Calculated properties

We ran PBEsol on vanadium substituting for Cr in Sc2CrC2 in C2/m, no. 12 (1 in 6) and found that its near-Fermi-level density of states (DOS, window half-width ≈ 0.4 eV) is 0.611 states/eV per atom.